Computed values

Ga2 Zr1 [No. 191], +4.5% shear strain between [0001] and [11-20] by HSE06 => calculated Eg 0.00 eV
Ba1 C4 N4 Pb1 S4 [No. 5] by BEEF-vdW => formation energy from the elements -0.33 eV per atom
C2 Hf3 P1 [No. 164] by r2SCAN => formation energy from the elements -1.21 eV per atom
As1 Ba1 In1 [No. 156] by LDA => average volume per atom 30.6 Å³/atom
Li1 Sb1 Sr1 [No. 187] by CAM-B3LYP => calculated Eg 3.28 eV
In2 Mg1 [No. 65] by r2SCAN => formation energy from the elements -0.04 eV per atom
Al2 As1 In1 P2 [No. 119] by WC => average volume per atom 22.8 Å³/atom
Al1 B2 Ga1 N4 [No. 38] by r2SCAN => formation energy from the elements -0.92 eV per atom